Q: What does PBE give for gray antimony (Sb) (ε_[0001] = -0.75%, uniaxial)?
A: The energy relative to the unstrained cell is 0.199 meV/atom and the uniaxial stress, positive in tension is -0.234 GPa.

Task: estimate the PBE result for Cd₂Zn₄S₃Te₃ (Cm, monoclinic) ((001) biaxial strain, ε = +2%).
Answer: energy relative to the unstrained cell 4.577 meV/atom and mean in-plane stress, positive in tension 1.361 GPa

Q: What does rev-vdW-DF2 give for GeSb₂S₄ (R3m, rhombohedral) ((0001) biaxial strain, ε = +1.5%)?
A: The energy relative to the unstrained cell is 2.904 meV/atom and the mean in-plane stress, positive in tension is 1.401 GPa.

Q: What does PET-MAD-S 1.6 (machine-learned potential) give for ZrSiC₂ (P3m1, trigonal) (ε_[11̄00] = +1%, uniaxial)?
A: The energy relative to the unstrained cell is 1.114 meV/atom and the uniaxial stress, positive in tension is 2.611 GPa.